Computed values

Crystal  Space group  System  Method  Remark  Net spin moment of the cell [μB]  Largest spin moment on one atom [μB]
Mg2NaKAs2  P4mm  neutral Na antisite on the Mg site, 24-atom cell  DFT (PBEsol)  doubtful  0.332  0.046